Task: estimate the rVV10 result for 3R-TaS2.
Answer: lowest optical phonon at the zone centre (negative if imaginary) 215.2 cm⁻¹